Computed values

| Formula | Symmetry | Theory | Remark | Result | experiment |
|---|---|---|---|---|---|
| Ti$_3$Y$_2$O$_9$ | Pnma | HSE06 | - | volume 11.6 Å³ per atom | - |
| MgCaRaAs$_2$ | Cmc2$_1$ | r2SCAN+rVV10 | - | formation energy -1.26 eV per atom | - |
| BeGeSb2 | I-42d | an optimally tuned hybrid (PBE-based) | - | tuned share of exact exchange at short range 24.4 %; spread of the Wannier function that it's tuned on 3.92 Å² | - |
| SnTiSi | C2/c | Eliashberg theory (on r2SCAN's linear response, with PBEsol's spin-orbit correction) | - | product of λ and the phonons' mean square energy in r2SCAN, with any correction for spin-orbit coupling 179 meV²; logarithmic mean energy of the phonons that couple in r2SCAN, with any correction for spin-orbit coupling 14.7 meV | - |
| ScTi2Sn | Cmcm | r²SCAN | - | ratio of the second-greatest to the greatest of the three principal plasma energies 0.68; share of sunlight that a flat surface absorbs 44 %; transmittance of daylight through a film 10 nm thick 21 %; plasmonic quality −ε1/ε2 at 633 nm 0.00; reflectance at 633 nm 56 %; contrast of the reflectance between polarisations at 633 nm 9 points | - |
| SrLu2S4 | Pnma | HSE06+D3 | - | volume 22.6 Å³ per atom | - |
| Ga$_4$Pr$_3$LaO$_{12}$ | Pm | r²SCAN | 4f moments left out | net magnetic moment 0.00 μB per atom | - |
| beta-Mo$_2$ZrO$_8$ | - | r2SCAN+rVV10 | - | bulk modulus 106 GPa | Mo2ZrO8 (α, P-31c): bulk modulus = 17 GPa |
| chalcopyrite SnMgP$_2$ | - | r²SCAN | - | net magnetic moment 0.00 μB per atom | - |
| SnCu$_2$Rb$_2$Te$_4$ | Fmm2 | r²SCAN | - | net magnetic moment 0.00 μB per atom | - |
| orthorhombic InLaO$_3$ | - | r2SCAN with the gap of HSE06, with independent particles | - | film's extinction coefficient k at 633 nm 0.00; film's refractive index n at 633 nm 2.08 | - |
| Ti2VPd | Fm-3m | r²SCAN | - | volume 15.4 Å³ per atom | - |